formula & symmetry & case & theory & remark & CBM depth below vacuum [eV] \\
\hline
CsPdCl3 & Ibam & (110) surface, 8.3 Å film & HSE12+SOC & - & 3.5 \\
GdAlO$_3$ perovskite & No. 62 & (100) face, film thickness 10.6 Å & r²SCAN & - & 2.5 \\
PtTeSe$_4$ & No. 12 & nanosheet, 2 ML & EV93 & - & 4.4 \\
CuC4N2H4Cl2 & - & sheet & r2SCAN+rVV10 & - & 4.6 \\
SrBiO$_3$ & No. 148 & (11$\bar{2}$0) face, film thickness 6.1 Å & GGA-PBEsol & - & 4.3 \\
In$_2$S$_3$ & No. 70 & (010) face, film thickness 5.4 Å & GGA-PBEsol & - & 4.1 \\
monoclinic AlNbO4 & C2/m & (110) surface, 7.2 Å film & HSE & - & 2.8 \\
orthorhombic YFeO$_3$ & No. 62 & (001) face, film thickness 7.7 Å & r²SCAN & doubtful & 3.9 \\
orthorhombic CuGeO$_3$ & No. 51 & nanosheet, 1-layer-thick film & rVV10 & not the ground state & 6.1 \\
MgTiO$_3$ & No. 2 & (100) face, film thickness 20.1 Å & HSE & - & 1.3 \\
InAl4P2As3 & Imm2 & (100) surface, 6.0 Å film & MS2 & - & 5.0 \\
RbScGeBr$_6$ & No. 149 & (11$\bar{2}$0) face, film thickness 14.0 Å & r²SCAN & - & 3.7 \\
MgCdZnSe$_3$ & No. 186 & (10$\bar{1}$0) face, film thickness 7.2 Å & r2SCAN+D3(BJ) & - & 3.7 \\
Cd$_3$HgZnS$_5$ & No. 160 & (11$\bar{2}$0) face, film thickness 6.1 Å & SOGGA & - & 4.1 \\
CdZn4Te5 & Cm & (010) surface, 8.7 Å film & HSE & - & 3.2 \\
Fr2PtI6 & - & (111) film, about 13 Å thick (on the ordered crystal's own axes), with Cs for the outermost Fr & HSE12 & - & 4.4 \\
K3InBr4 & I4/mmm & (100) surface, 16.3 Å film & HSE03 & - & 1.8 \\
CaTiF$_6$ & No. 225 & (001) face, film thickness 12.3 Å & SOGGA & - & 4.4 \\
Cd$_5$S$_4$Se & No. 82 & (100) face, film thickness 18.6 Å & r²SCAN & - & 5.0 \\
Na$_2$CdGeO$_4$ & No. 82 & (100) face, film thickness 5.1 Å & GGA-PBEsol & - & 3.1 \\
BiGaSe$_3$ & No. 11 & (001) face, film thickness 20.0 Å & DFT-LDA & - & 4.0 \\
ZrTiSnS6 & - & Br substituting for S (site 1 of 2) in a sheet, 1 in 24 & HSE & - & 5.6 \\
Ca$_2$AuO$_2$Br & No. 166 & (11$\bar{2}$0) face, film thickness 7.5 Å & HISS+SOC & - & 1.5 \\
AcHO$_2$ & No. 11 & (100) face, film thickness 17.3 Å & r2SCAN+D3(BJ)-ATM & - & 1.1 \\